{"compound": "RhLaSi2(001)", "space_group": "Cmcm, #63", "system": "6.3 Å film", "method": "r2SCAN", "workfunction [eV]": 3.81}
{"compound": "Sr2AgBi", "space_group": "Fm-3m", "system": "(110) surface, 11.2 Å film", "method": "r2SCAN", "calculated Eg^dir [eV]": 0.441}
{"compound": "ordered MoS1.75Te0.25", "space_group": "Cm, #8", "system": "neutral interstitial Te (Te(i)), 24-atom cell, from the pure elements", "method": "r2SCAN+D3(BJ)", "remark": "doubtful: the cells may differ in a second way, such as a distortion that only some of them made, so their differences needn't come from the stated change", "E_form [eV]": 2.91}
{"compound": "Rh6ZrGe4", "space_group": "P-6m2, #187", "system": "neutral Rh vacancy defect (Vac(Rh)) (5-fold site), 33-atom cell", "method": "vdW-DF2", "DOS near EF (about ±0.4 eV) [states/eV per atom]": 0.477}
{"compound": "Fe3PtNi4", "space_group": "I4/mmm", "method": "PBEsol+DMFT", "largest paramagnetic-state d-shell local moment at long times [Bohr magnetons]": 2.523, "largest equal-time local magnetic moment of any d shell [Bohr magnetons]": 2.755}
{"compound": "MgHg4STe4", "space_group": "I-4m2", "method": "PET-OMAD-S (machine-learned potential)", "lowest optical phonon frequency at Γ (imaginary shown as negative) [cm⁻¹]": 10.43}
{"compound": "cubic perovskite strontium titanate", "system": "Ba dopant on a Sr site (Ba(Sr)), 1 in 8", "method": "PBEsol", "energy of substitution [eV]": 0.17}
{"compound": "InIr4Sr2Sb3", "space_group": "P-4m2, #115", "system": "neutral Sb vacancy defect (Vac(Sb)) (5-fold site), 40-atom cell", "method": "r2SCAN", "DOS near EF (about ±0.4 eV) [states/eV per atom]": 0.514}
{"compound": "RuPt2Al4", "space_group": "R-3m", "system": "(11-20) surface, 10.5 Å film", "method": "PBEsol", "workfunction [eV]": 4.90}
{"compound": "Os2YbSi2", "space_group": "I4/mmm, #139", "system": "Ga dopant on a Si site (Ga(Si)), 1 in 10", "method": "r2SCAN", "DOS near EF (about ±0.4 eV) [states/eV per atom]": 0.446}
{"compound": "CuBaAs", "space_group": "P2_13, #198", "system": "neutral O in an interstitial position (O(i)), 24-atom cell, from the pure elements", "method": "r2SCAN", "E_form [eV]": -2.45}
{"compound": "AlBi2ScO6", "space_group": "P2_1/c, #14", "method": "HSE06", "calculated largest Eg near the Fermi energy [eV]": 3.722, "calculated E_gap (HOMO-LUMO) [eV]": 3.722}
{"compound": "ZrCo2Si2", "space_group": "I4/mmm, #139", "system": "Mg dopant on a Co site (Mg(Co)), 1 in 10", "method": "PBEsol", "DOS near EF (about ±0.4 eV) [states/eV per atom]": 0.585}
{"compound": "BiZnSrSb", "space_group": "I4/mmm, #139", "method": "PBEsol", "lowest optical phonon frequency at Γ (imaginary shown as negative) [cm⁻¹]": 34.15}
{"compound": "LaY4Bi4Sb", "space_group": "Immm", "method": "r2SCAN", "calculated energy band gap [eV]": 0.00}
{"compound": "LiBaSb", "space_group": "P63/mmc", "system": "neutral Ba vacancy, 24-atom cell", "method": "PBEsol", "calculated largest Eg near the Fermi energy [eV]": 0.721, "calculated E_gap (HOMO-LUMO) [eV]": 0.000}
{"compound": "Co4Fe5WVTi", "space_group": "P1, #1", "method": "PBEsol", "density ρ [g/cm3]": 10.02, "average nearest-neighbor distance [angstrom]": 2.440, "cell parameter a [angstrom]": 4.994, "lattice parameter b [angstrom]": 5.015, "unit-cell parameter c [angstrom]": 6.723, "average distance between Co and its 12 nearest neighbours [angstrom]": 2.494}
{"compound": "La8Ge3AsTe4", "space_group": "R-3m, #166", "system": "neutral Te vacancy defect (Vac(Te)) (site 2 of 2), 32-atom cell, from the pure elements", "method": "LDA", "remark": "doubtful: it includes the strain energy of another functional's geometry", "E_form [eV]": 4.31}
{"compound": "tetragonal double perovskite AuAgCs2Cl6(100)", "system": "10.8 Å film", "method": "MACE-MPA-0 (machine-learned potential)", "surface energy [J/m2]": 0.10}
{"compound": "NbTi2Ge2(100)", "space_group": "P4/mbm, #127", "system": "13.6 Å film", "method": "HSE06", "remark": "doubtful: it includes the strain energy of another functional's geometry", "surface energy [J/m2]": 2.55}
{"compound": "ordered In0.5Ga0.5As0.75Sb0.25", "space_group": "Pmm2, #25", "system": "neutral Sb-on-Ga antisite defect (Sb(Ga)) (next to 2 As and 2 Sb), 32-atom cell", "method": "r2SCAN+D3(BJ)-ATM", "M_tot per cell [Bohr magnetons]": 0.000, "largest local magnetic moment (spin contribution) [Bohr magnetons]": 0.000}
{"compound": "Ga3CoTi2(10-10)", "space_group": "P6_3/mmc, #194", "system": "8.7 Å film", "method": "r2SCAN", "total magnetic moment per atom [μB/atom]": 0.50}
{"compound": "HgNaF3(11-20)", "space_group": "R3c, #161", "system": "8.8 Å film", "method": "HSE06", "ionization potential (IP) [eV]": 8.34}
{"compound": "ordered Cd0.5Zn0.5Se", "space_group": "C2, #5", "system": "Cl dopant on a Se site (Cl(Se)) (next to 1 Cd and 3 Zn), 1 in 18", "method": "HSE06", "remark": "doubtful: it includes the strain energy of another functional's geometry", "energy of substitution [eV]": 1.12}